With PW91, we obtain for Mg3ZnSe3S in P4/mmm (remark: doubtful: it includes the strain energy of another functional's geometry) an enthalpy of mixing ΔH_mix from the Pm3̄m end members Mg₃ZnS₄ and Mg₃ZnSe₄ of 18.36 meV atom⁻¹.